Computed values

When CuCdAlTe3 (Cm, no. 8) is calculated with r²SCAN, the ΔE_f is -0.46 eV atom⁻¹.
When Ba2AuP (R-3m) is calculated with LDA (remark: doubtful: it includes the strain energy of another functional's geometry), the ΔE_f is -0.78 eV atom⁻¹.
When Mg4SSeTe2 (P3m1, no. 156) is calculated with revTPSS (remark: doubtful: it includes the strain energy of another functional's geometry), the ΔE_f is -1.11 eV atom⁻¹.
When VSnS3Se (Pm, no. 6) is calculated with rVV10, the ΔE_f is -0.59 eV atom⁻¹.
When CuInAlGa3O8 (R3m) is calculated with BEEF-vdW (remark: doubtful: it includes the strain energy of another functional's geometry), the ΔE_f is -1.81 eV atom⁻¹.
We ran r²SCAN+SOC on Mg2PbSe4 (I-42m, no. 121) and found that its ΔE_f is -0.85 eV atom⁻¹.
We ran r²SCAN+rVV10 on NbMoTe4 (P-6m2, no. 187) and found that its ΔE_f is -0.41 eV atom⁻¹.
We ran TM on Hf2SiB6 (P6/mmm, no. 191) and found that its ΔE_f is -0.49 eV atom⁻¹.
When ordered PbSe0.8Te0.2 (Immm, no. 71) is calculated with LDA (remark: doubtful: it includes the strain energy of another functional's geometry), the ΔE_f is -0.50 eV atom⁻¹.
We ran r²SCAN+rVV10 on TaZrCrRu (P4mm) (remark: doubtful: it includes the strain energy of another functional's geometry) and found that its ΔE_f is -0.24 eV atom⁻¹.
We ran SCAN on GaSbTa2O8 (P2, no. 3) (remark: doubtful: it includes the strain energy of another functional's geometry) and found that its ΔE_f is -2.47 eV atom⁻¹.
We ran PET-OMat-S (machine-learned potential) on V5Mo (Cmmm, no. 65) and found that its ΔE_f is -0.04 eV atom⁻¹.